DFT results

According to r2SCAN+rVV10, the reaction Si-O + HCl → Si-Cl + H-O of one molecule with one Si-O bond in amorphous fluorinated silicon oxide (SiOF) with 7 at.% fluorine (simulation cell Si$_{36}$F$_{8}$O$_{68}$) (at one 1.62 Å bond picked for a low transition state, with the attacked Si bonded to 4 O, and the leaving O to 2 Si at an angle of 131° to the bond) (remark: this method missed its lab check on reaction energies; the glass is a bond-switching model) has a reaction energy ΔE referenced to the isolated molecule and the bare glass, negative if favorable of 0.68 eV.

According to rev-vdW-DF2, Ta((CH3)3CNH2)N adsorbed on N-terminated ε-TaN(10-11) (remark: this method missed its lab check) has a formation energy w.r.t. Ta(s) + CH$_{4}$(g) + NH$_{3}$(g) + H$_{2}$(g) of 0.40 eV.

At the GGA-PBEsol level, lead-doped HfO$_{2}$ in the polar Pca2_1 phase, Pb on 9.38% of cation sites with compensating V_O on 4.69% of O sites (stress-free, one quasi-random Hf29Pb3O61 cell, single domain, axis 1 the long one and 3 along the polarization as counted from fluorite) (remark: not checked against measurements) shows a stiffness matrix element C11 of 294 GPa, a stiffness matrix element C22 of 290 GPa, a stiffness matrix element C33 of 308 GPa, a stiffness matrix element C23 of 91 GPa, a stiffness matrix element C13 of 82 GPa and a stiffness matrix element C12 of 99 GPa.

According to harmonic transition-state theory on optB88-vdW//rev-vdW-DF2, SiN* → N* + Si* on Ni-terminated δ-Ni$_{2}$Si(100) (b < a < c setting) (remark: the same calculation in rev-vdW-DF2 missed its lab check on barriers; the surface itself rearranges) has a base-10 logarithm of the per-site reverse rate constant in s⁻¹ at 300 °C and unit coverages of 7.7.

According to CCSD(T)//ωB97X-D3(BJ), the removal of one chlorine atom from an isolated SiClBr$_{2}$ molecule to leave SiBr$_{2}$ (remark: not checked against measurements) has a bond cleavage energy at 0 K of 2.80 eV.

According to optB86b-vdW on r2SCAN geometries, vacancy-assisted Pt migration in nickel monoaluminide (No. 221) (on Al's site, paired with a vacancy of Al) (remark: the same calculation in r2SCAN missed its lab check; an upper bound) has a diffusion activation energy at constant vacancy concentration of 1.78 eV.

According to r2SCAN+rVV10, H2 adsorbed on amorphous Al2O3 with 7.2 OH per nm², carrying the product of Mo(cht)(CO)3 → Mo(cht)(CO)2* + CO (1.11 nm² cell) (remark: not checked against measurements; one patch of a glass that a learned potential made; the slab has a lower form) has an adsorption energy of the intact molecule, negative when bound of -0.14 eV.

At the r2SCAN+rVV10 level, magnesium-doped Hf$_{0.5}$Zr$_{0.5}$O$_{2}$ in the polar Pca2_1 phase, Mg on 6.25% of cation sites with compensating V_O on 3.12% of O sites ((001) film at -2% biaxial strain, one quasi-random Hf15Zr15Mg2O62 cell, single domain, axis 1 the long one and 3 along the polarization as counted from fluorite) (remark: not checked against measurements) shows a piezoelectric coefficient e$_{33}$ of 0.13 C m⁻², a piezoelectric coefficient e$_{31}$ of 0.61 C m⁻², a piezoelectric coefficient e$_{32}$ of -1.31 C m⁻², a piezoelectric coefficient e$_{15}$ of 0.29 C m⁻² and a piezoelectric coefficient e$_{24}$ of 0.96 C m⁻².

At the transition-state theory on ωB97M-V//r2SCAN+rVV10 level, the reaction BuSH → SBu* + H* (by S-H scission, opening one of the surface's Si-O bonds; BuSH = butanethiol) on a-SiO$_{2}$ with 4.1 F/nm² (1.45 nm² cell, gas at 10 Pa) (remark: r2SCAN+rVV10 missed its lab check on sticking probabilities; an unconfirmed saddle; one patch of a glass that a learned potential made; the product can fall back, so it assumes a further step that takes 1 s; the slab has a lower form; with estimated vibrations) shows a log10 of the net rate per site in s⁻¹ at 150 °C, ignoring competing reactions of -15.2, a log10 of the net rate per site in s⁻¹ at 250 °C, ignoring competing reactions of -12.8, a log10 of the net rate per site in s⁻¹ at 350 °C, ignoring competing reactions of -12.7 and a log10 of the net rate per site in s⁻¹ at 450 °C, ignoring competing reactions of -12.7.

According to transition-state theory on r2SCAN+rVV10, the reaction triazole → C2H2N3* + H* (by N-H scission; triazole = 1,2,4-triazole) on Cu (111), bare (0.88 nm² cell, gas at 10 Pa) (remark: this method missed its lab check on sticking probabilities) has an Arrhenius E$_{a}$ of the reaction from the adsorbed state at 250 °C of 0.79 eV, a lg(A/s⁻¹) for the forward reaction of the adsorbed reactant, T = 250 °C of 13.0, a log10 k$_{fwd}$ (k$_{fwd}$ in s⁻¹, adsorbed reactant) at 250 °C of 5.4, a log10 of the backward rate constant (s⁻¹) at 250 °C of 1.8 and a log10 of the reactive uptake coefficient at 250 °C of -2.9.

At the CCSD(T)//PBE0-D3(BJ) level, the gas-phase reaction PtMe2(cod) + HF → PtMeF(cod) + CH4 (cod: 1,5-cyclooctadiene) (remark: not checked against measurements) shows a ΔH(298 K) of reaction of -38.2 kJ mol⁻¹.

According to HSE06 on r2SCAN geometries, an O atom (bonded to 1 Ga and 2 Zn; to 1 Ga and 3 Zn without the defect; 2.46 Å from the defect) at an O vacancy (charge 0; the missing O was bonded to 1 In and 2 Ga; nearest metals Ga at 1.7 Å, In at 2.0 Å, Ga at 2.1 Å, Ga at 3.0 Å and Zn at 3.3 Å) in InGaZnO$_{4}$ quenched into the amorphous state at 270 K ps⁻¹ (remark: such values missed their lab check; a learned potential made the glass; the sign means little, as η is near 1) has a ¹⁷O QCC (C_Q) of 4.23 MHz.

According to a mean-field microkinetic model on optB88-vdW//rev-vdW-DF2 (worse than guessing on published processes), thermal ALD of Ru on Ru(10-15) using Ru(acac)3 and Si$_{2}$H$_{6}$ (doses: 10 Pa for 2 s then 100 Pa for 10 s, with 5 s purges, acac: acetylacetonate) (remark: this model missed its lab check; every site acts as a step edge in the model; the precursor already loosens a ligand as it lands; the model has no sink for the precursor's carbon, so any that stays limits growth; saturation is unsure, as dense layers rebuild the surface; no growth of Ru, with solid SiC favoured; that may be false, as this functional puts deposition too far uphill) has a net per-cycle Ru growth at 100 °C of 0.00 atoms/nm².

At the ωB97M-V//ωB97X-D3(BJ) level, dissociative electron capture by gaseous GeH$_{2}$(AsH$_{3}$) to give GeH(AsH$_{3}$) + H⁻ (remark: not checked against measurements) shows a minimum energy thermochemically required for the reaction at 0 K of 2.17 eV.

According to r2SCAN on r2SCAN+rVV10 geometries, a surface Ir atom (bonded to 9 Ir, and to C of the adsorbate; 0.1 Å above the adsorbate-free surface's top heavy atom; one of 4 alike) beside intact adsorbed hexafluorobutadiene on bare (111)-oriented iridium surface (coverage 0.98 per nm²) has a ground-state Bader charge of Ir of 0.06 e and an Ir Bader charge (core-hole state, incl. hole charge) of -0.11 e.

At the CCSD(T)//ωB97X-D3(BJ) level, the gas-phase dissociative electron attachment e⁻ + As(OH)2 → As(OH)⁻ + OH (remark: not checked against measurements) shows a minimum energy thermochemically required for the reaction at 0 K of 2.73 eV.